| compound | space group | system | functional | remark | result | experiment |
|---|---|---|---|---|---|---|
| hexagonal MoP | P-6m2 | +1.6% uniaxial deformation along [1-100] | DFT-HSE06 | - | density of states within about 0.2 eV of the Fermi level 0.300 states/eV per atom; mean Fermi velocity 7.649 10⁵ m/s; energy relative to the unstrained cell 3.742 meV/atom; uniaxial stress, positive in tension 5.245 GPa | - |
| orthorhombic TaRuRhCu | Pmmm | - | r2SCAN+rVV10 | - | density of states within about 0.2 eV of the Fermi level 0.876 states/eV per atom; mean Fermi velocity 2.840 10⁵ m/s | - |
| monoclinic NbRh | P2/m | at a pressure of 9 GPa | DFT-r2SCAN | - | density of states within about 0.2 eV of the Fermi level 0.922 states/eV per atom | - |
| orthorhombic La₂InTe | Cmcm | - | DFT-PBEsol | - | density of states within about 0.2 eV of the Fermi level 0.772 states/eV per atom; shear modulus (Hill average) 25.86 GPa; Young's modulus (Hill average) 67.22 GPa; Poisson's ratio (Hill average) 0.300; longitudinal speed of sound in a polycrystal 3.676 km/s; transverse speed of sound in a polycrystal 1.966 km/s | - |
| YCuMnGe2 | I-4m2 | - | DFT-r2SCAN | - | density of states within about 0.2 eV of the Fermi level 0.396 states/eV per atom; spin polarisation near the Fermi level -36.84 %; largest spin moment on one atom 3.651 μB | - |
| NiGaSn | F-43m | - | DFT (LDA) | - | density of states within about 0.2 eV of the Fermi level 0.337 states/eV per atom; mean Fermi velocity 9.618 10⁵ m/s | - |
| tetragonal Zr₂PdSb₃ | P-4m2 | +3% biaxial strain parallel to (001), zero out-of-plane strain | MS-B86bl | - | density of states within about 0.2 eV of the Fermi level 0.562 states/eV per atom; energy relative to the unstrained cell 27.40 meV/atom; mean in-plane stress, positive in tension 6.161 GPa | - |
| cubic PtAgZn₂ | Fm-3m | - | DFT-r2SCAN | - | density of states within about 0.2 eV of the Fermi level 0.285 states/eV per atom; mean Fermi velocity 11.71 10⁵ m/s; Drude plasma energy (mean over directions) 8.522 eV; resistivity times mean free path, ρλ (mean over directions) 8.294 10⁻¹⁶ Ω m² | - |
| cubic Li₃Tl | Fm-3m | (111)-plane biaxial strain: +0.5% | DFT-HSE06 | - | density of states within about 0.2 eV of the Fermi level 0.341 states/eV per atom; mean Fermi velocity 9.771 10⁵ m/s; energy relative to the unstrained cell 0.157 meV/atom; mean in-plane stress, positive in tension 0.310 GPa | - |
| hexagonal PtNi₅ | P-6m2 | +1.5% biaxial strain parallel to (0001), zero out-of-plane strain | PBEsol+SOC | - | density of states within about 0.2 eV of the Fermi level 2.046 states/eV per atom; largest spin moment on one atom 0.706 μB; largest orbital moment on one atom, in size 0.069 μB | - |
| rhombohedral LaAgZn₂ | R3m | - | DFT-HSE06 | - | density of states within about 0.2 eV of the Fermi level 0.692 states/eV per atom; mean Fermi velocity 4.347 10⁵ m/s | - |
| tetragonal BaPdGa₃ | I4mm | - | DFT-r2SCAN | - | density of states within about 0.2 eV of the Fermi level 0.438 states/eV per atom; Drude plasma energy (mean over directions) 5.266 eV; Drude plasma energy (in the basal plane) 5.676 eV; Drude plasma energy (along c) 4.332 eV; resistivity times mean free path, ρλ (mean over directions) 13.51 10⁻¹⁶ Ω m²; resistivity times mean free path, ρλ (in the basal plane) 11.35 10⁻¹⁶ Ω m² | - |
| orthorhombic NbPd | Pmma | - | DFT (LDA) | - | density of states within about 0.2 eV of the Fermi level 0.928 states/eV per atom; mean Fermi velocity 3.903 10⁵ m/s | - |
| tetragonal TaO | P4/nmm | -1.2% uniaxial deformation along [001] | DFT-PBEsol | - | density of states within about 0.2 eV of the Fermi level 0.589 states/eV per atom; mean Fermi velocity 4.391 10⁵ m/s; energy relative to the unstrained cell 1.247 meV/atom; uniaxial stress, positive in tension -3.406 GPa | - |
| trigonal NbMoSi₂ | P3m1 | fixed NbMoAs₂ cell | HSE12s | - | density of states within about 0.2 eV of the Fermi level 0.385 states/eV per atom | - |
| trigonal ZrV₂S₄Se₂ | P-3m1 | -2.25% biaxial strain parallel to (0001), zero out-of-plane strain | r2SCAN+rVV10 | - | density of states within about 0.2 eV of the Fermi level 0.327 states/eV per atom; spin polarisation near the Fermi level 79.84 %; largest spin moment on one atom 1.221 μB; energy relative to the unstrained cell 10.47 meV/atom; mean in-plane stress, positive in tension -3.958 GPa | - |
| tetragonal Nb₄Co₃Ir | I4/mmm | - | DFT-PBEsol | - | density of states within about 0.2 eV of the Fermi level 0.951 states/eV per atom | - |
| Zr4RuCu | P4/mmm | - | DFT-PBEsol | - | density of states within about 0.2 eV of the Fermi level 0.721 states/eV per atom; shear modulus (Hill average) 56.92 GPa; Young's modulus (Hill average) 149.3 GPa; elastic constant C11 232.8 GPa; elastic constant C12 83.11 GPa; elastic constant C13 96.77 GPa | - |
| Nb2TiMo4 | R3m | - | optB86b-vdW | - | density of states within about 0.2 eV of the Fermi level 0.770 states/eV per atom | - |
| hexagonal Hf₂CrN | P6₃/mmc | - | DFT-PBEsol | not the ground state | density of states within about 0.2 eV of the Fermi level 0.595 states/eV per atom; spin polarisation near the Fermi level -9.36 %; shear modulus (Hill average) 93.48 GPa; Young's modulus (Hill average) 233.9 GPa; elastic constant C11 313.6 GPa; elastic constant C12 109.6 GPa | - |
| triclinic TaN₂F₄ | P-1 | -1.5% uniaxial deformation along [001] | DFT (LDA) | - | density of states within about 0.2 eV of the Fermi level 0.661 states/eV per atom | - |
| rock-salt CdO | - | -1.6% uniaxial deformation along [001] | WC | - | density of states within about 0.2 eV of the Fermi level 0.196 states/eV per atom; mean Fermi velocity 2.288 10⁵ m/s | - |
| Na3O4F | I4/mmm | - | AM05 | - | density of states within about 0.2 eV of the Fermi level 0.856 states/eV per atom | - |
| orthorhombic Ru₂CuAl | Pmmm | - | LAK | - | density of states within about 0.2 eV of the Fermi level 1.317 states/eV per atom; mean Fermi velocity 3.352 10⁵ m/s | - |
| hexagonal LaZn₂Ga₃ | P6/mmm | - | LDA (VWN) | - | density of states within about 0.2 eV of the Fermi level 0.420 states/eV per atom | - |
| NiAuIn4 | P4/mmm | - | OFR2 | - | density of states within about 0.2 eV of the Fermi level 0.363 states/eV per atom | - |
| Ti2Cu3 | C2/m | on the lattice of Ti2Pd3 | DFT-PBEsol | - | density of states within about 0.2 eV of the Fermi level 1.229 states/eV per atom | - |
| orthorhombic MoC | Cmcm | at a pressure of 4 GPa | DFT-HSE06 | - | density of states within about 0.2 eV of the Fermi level 0.374 states/eV per atom; mean Fermi velocity 7.399 10⁵ m/s | - |
| rhombohedral MnS₂ | R-3m | - | rVV10 | - | density of states within about 0.2 eV of the Fermi level 0.293 states/eV per atom; mean Fermi velocity 1.944 10⁵ m/s; spin polarisation near the Fermi level -6.68 %; largest spin moment on one atom 2.833 μB | MnS2 (Pa-3): ordered moment = 5 μB (for Mn, 4.2 K) |
| YGaSi2 | P4/mmm | - | r2SCAN+rVV10 | - | density of states within about 0.2 eV of the Fermi level 0.359 states/eV per atom | - |
| orthorhombic CoSi | Immm | - | HISS | - | density of states within about 0.2 eV of the Fermi level 0.154 states/eV per atom; mean Fermi velocity 6.177 10⁵ m/s | - |
| orthorhombic Sc₃Pt₂Al | Immm | - | DFT (LDA) | - | density of states within about 0.2 eV of the Fermi level 0.641 states/eV per atom | - |